First-principles data

According to rev-vdW-DF2, the band of the rock of SiH2 bonded to Ge and Si (mixed with the rock of SiH3 bonded to Si; motion of the slab's own bonds; one mode per cell) at the reacting site after the step Si2H6(g) → Si2H5* + H* (at the two atoms of one dimer (bare Si and bare Ge)) on otherwise H-covered Si(001)-2×1 (2.4 nm² cell) (remark: the product may have lower forms; less sure, as it couples to atoms that were held) has a harmonic wavenumber of 324 cm-1.

At the GGA-PBEsol level, the band of the Hf-Cl stretch of Cl bonded to Hf (one mode per cell) at the reacting site after the step Hf-O-H* + HfCl4 → Hf-O-HfCl3* + HCl (earlier: HfCl4 binds at O-H and loses Cl as HCl, then H2O replaces the grafted group's Cl with OH, releasing HCl (three times)) on α-cristobalite SiO2(101) slab bearing 4.9 single silanols (≡Si-OH) per square nanometer of surface (cell covering 1.6 square nanometres) (remark: such values missed their lab check in r2SCAN+rVV10; the product may have lower forms; less sure, as it couples to atoms that were held) shows a harmonic wavenumber of 326 cm-1.